Compound  Symmetry  System  Method  Remark  Result  lab value
intermetallic CaTlBi  #216  -  PBEsol  doubtful  density of states within about 0.2 eV of the Fermi energy 0.461 states/eV per atom  -
fcc Ru  -  -  PBEsol  -  density of states within about 0.2 eV of the Fermi energy 1.051 states/eV per atom; mean magnitude of the group velocity on the Fermi surface 6.939 10⁵ m/s; modulus of rigidity (Hill average) 204.5 GPa; polycrystalline Young's modulus (Hill) 511.9 GPa; elastic tensor component C11 522.7 GPa; elastic tensor component C12 254.6 GPa  Ru (P63/mmc): shear modulus 170 GPa (296 K), Young's modulus 414 GPa (static)
Ca2Pb3Sn3  P-4m2  -0.75% biaxial strain in the (001) plane  r2SCAN+rVV10  doubtful  density of states within about 0.2 eV of the Fermi energy 0.400 states/eV per atom  -
ZrTaSnSe6 (zirconium tantalum tin selenide)  #156  -  LDA  -  density of states within about 0.2 eV of the Fermi energy 0.306 states/eV per atom  -
intermetallic CoNi3Al4  #123  at 1.5 GPa  PBEsol  -  density of states within about 0.2 eV of the Fermi energy 0.469 states/eV per atom  -
intermetallic CoNi2Al6  #139  -  r2SCAN+rVV10  -  density of states within about 0.2 eV of the Fermi energy 0.518 states/eV per atom  -
BaPbSO6  F-43m  -  PBEsol  -  density of states within about 0.2 eV of the Fermi energy 1.272 states/eV per atom  -
MgHgZnTe3 (magnesium mercury zinc telluride)  #156  -  PBEsol  -  density of states within about 0.2 eV of the Fermi energy 0.491 states/eV per atom  -
intermetallic TiTaRu2  #225  at 12 GPa  revPBE  doubtful  density of states within about 0.2 eV of the Fermi energy 0.816 states/eV per atom  -
Ba2TiMoO6 (barium titanium molybdenum oxide)  #123  -  PBEsol  -  density of states within about 0.2 eV of the Fermi energy 0.269 states/eV per atom  -
ordered Bi2S1.5Te1.5  #71  -  LDA  -  density of states within about 0.2 eV of the Fermi energy 0.627 states/eV per atom  -
tr3-CaSi2  -  +1.2% biaxial strain in the (0001) plane  PBE  -  density of states within about 0.2 eV of the Fermi energy 0.237 states/eV per atom; mean magnitude of the group velocity on the Fermi surface 4.085 10⁵ m/s; ΔE vs. the undeformed cell 3.075 meV per atom; average in-plane stress (σxx + σyy)/2 (tensile > 0) 1.779 GPa  -